compound, space group, case, method, result
ZrHg3, Pm-3m, on the lattice of ZrIr3, optB88-vdW, N(E) within ~0.2 eV of EF 0.655 states/eV per atom; avg. Fermi velocity vF 4.124 10⁵ m/s
Au2CdSnTe4, I-42m, at a pressure of 1 GPa, DFT-PBE, N(E) within ~0.2 eV of EF 0.115 states/eV per atom